{"formula": "Rh6Zn5B", "sg": "Immm, No. 71", "xc": "r2SCAN meta-GGA", "reflectance at 450 nm [%]": 49, "reflectance at 550 nm [%]": 51, "reflectance at 633 nm [%]": 49, "reflectance at 650 nm [%]": 49}